Simulation summary

formula; symmetry; system; functional; remark; result; measured
Rb2TiBrI5; I4mm; I_{Br}^0, 36-atom simulation cell; HLE16; -; "theoretical widest band gap in the vicinity of the Fermi level 0.926 eV; theoretical gap between the highest occupied and lowest unoccupied levels 0.926 eV"; -
Ca2GeO4; Fddd; Ga_{Ge}, on 1 of 6 sublattice sites; TASK; -; "theoretical widest band gap in the vicinity of the Fermi level 5.671 eV; theoretical gap between the highest occupied and lowest unoccupied levels 0.000 eV"; -
Mg2Cd3SSe4; Imm2; -; LC-ωPBE; -; "theoretical widest band gap in the vicinity of the Fermi level 7.244 eV; theoretical gap between the highest occupied and lowest unoccupied levels 7.244 eV"; -
InGa2Al2P5; I-4m2; neutral P vacancy (next to 2 Al and 2 Ga), 30-atom cell; r²SCAN+SOC; -; "theoretical widest band gap in the vicinity of the Fermi level 0.767 eV; theoretical gap between the highest occupied and lowest unoccupied levels 0.000 eV"; -
gallium antimonide (GaSb); -; -; HSE; -; "theoretical widest band gap in the vicinity of the Fermi level 0.745 eV; theoretical gap between the highest occupied and lowest unoccupied levels 0.745 eV"; band gap = 0.73 eV (298 K)
AsOF; P2_1; Se_{O}, doped with 25% selenium; DD-RSH-CAM+SOC; -; "theoretical widest band gap in the vicinity of the Fermi level 5.445 eV; theoretical gap between the highest occupied and lowest unoccupied levels 5.445 eV"; -
potassium copper telluride (KCuTe); P6_3/mmc; Va_{Cu}^0, 24-atom simulation cell; r²SCAN+D3(BJ)-ATM; doubtful; theoretical widest band gap in the vicinity of the Fermi level 1.168 eV; -
Cd2ZnSeTe2; P3m1; S substituting for Te (site 3 of 4), 1 in 16; HISS; -; "theoretical widest band gap in the vicinity of the Fermi level 1.341 eV; theoretical gap between the highest occupied and lowest unoccupied levels 1.341 eV"; -
magnesium mercury zinc telluride (MgHg2Zn2Te5); Cm; -; N12-SX; -; "theoretical widest band gap in the vicinity of the Fermi level 1.006 eV; theoretical gap between the highest occupied and lowest unoccupied levels 1.006 eV"; -
CaGe2O5; P-1; H_{O} (site 1 of 5), on 1 of 20 sublattice sites; HSE; -; "theoretical widest band gap in the vicinity of the Fermi level 3.017 eV; theoretical gap between the highest occupied and lowest unoccupied levels 1.005 eV; total magnetic moment per cell 1 Bohr magnetons; max. atomic spin moment ms 0.161 Bohr magnetons"; -
zinc oxide (ZnO); -; Nb_{Zn}, on 1 of 18 sublattice sites; HSE; doubtful: the moment doesn't fit the electron count, so bands are partly filled on this k-mesh; "theoretical widest band gap in the vicinity of the Fermi level 2.360 eV; theoretical gap between the highest occupied and lowest unoccupied levels 0.000 eV; total magnetic moment per cell 2 Bohr magnetons; max. atomic spin moment ms 1.515 Bohr magnetons"; undoped ZnO (P63mc): band gap = 3.3 eV (298 K)
calcium aluminum selenide (CaAl2Se4); Cccm; Al_{Se}^0 (site 2 of 2), 28-atom simulation cell; r²SCAN; -; "theoretical widest band gap in the vicinity of the Fermi level 1.233 eV; theoretical gap between the highest occupied and lowest unoccupied levels 1.046 eV"; -
Li3NbO4; I-43m; Sr substituting for Nb, 1 in 4; GW (G0W0@r²SCAN); -; "theoretical widest band gap in the vicinity of the Fermi level 2.816 eV; theoretical gap between the highest occupied and lowest unoccupied levels 2.736 eV"; -
Pb6SSeTe4; P1; -; sX-LDA; -; "theoretical widest band gap in the vicinity of the Fermi level 0.884 eV; theoretical gap between the highest occupied and lowest unoccupied levels 0.884 eV"; -
bismuth indium telluride (Bi3InTe6); Cm; -; HSE06+D3(BJ); -; "theoretical widest band gap in the vicinity of the Fermi level 0.515 eV; theoretical gap between the highest occupied and lowest unoccupied levels 0.515 eV"; -
CaBiO3; R3; -; DFT-LDA; -; "theoretical widest band gap in the vicinity of the Fermi level 1.789 eV; theoretical gap between the highest occupied and lowest unoccupied levels 1.789 eV"; -